Calculated properties

orthorhombic Zr2Ti2Ag [Cmmm, no. 65] by r2SCAN meta-GGA → N(E) within ~0.2 eV of E_F 1.077 states/eV per atom, Voigt–Reuss–Hill shear modulus 41.55 GPa, VRH Young's modulus 109.8 GPa, VRH Poisson's ratio 0.321, longitudinal acoustic velocity (polycrystalline average) 4.905 km s⁻¹, polycrystalline shear wave velocity 2.519 km s⁻¹
monoclinic Ga2SeSTe [Cc, no. 9], +3% shear strain between [010] and [001] by r2SCAN meta-GGA → calculated minimum direct band gap 2.275 eV
monoclinic MgZnSSe [P2/m, no. 10] by r2SCAN meta-GGA → avg. NN distance at the Mg site (6 neighbors) 2.635 Å
tetragonal ordered PbS0.25Te0.75 [P4/mmm, no. 123], +1% uniaxial strain along [001] by HSE06 hybrid DFT → average transverse strain -0.054 %